First-principles data

* SrAuAs (P63/mmc): r²SCAN formation energy -1.06 eV/atom
* Fr2Tl2I3Br (Pm): r²SCAN formation energy -1.38 eV/atom
* Li2V2SeS5 (P1): MACE-MPA-0 (machine-learned potential) formation energy -0.77 eV/atom
* Cs2SN2 (R-3m): r²SCAN formation energy -0.74 eV/atom
* In2GeS (R-3m): RPA@r²SCAN formation energy -0.18 eV/atom
* HgZnSi2Bi4 (I-4): GGA-PBEsol formation energy 0.26 eV/atom
* Cr2Ni5Pt (I4/mmm): rev-vdW-DF2 (remark: doubtful: it includes the strain energy of another functional's geometry) formation energy -0.04 eV/atom
* FeRu3Pt8 (C2/m): r²SCAN (remark: not the ground state; doubtful) formation energy -0.09 eV/atom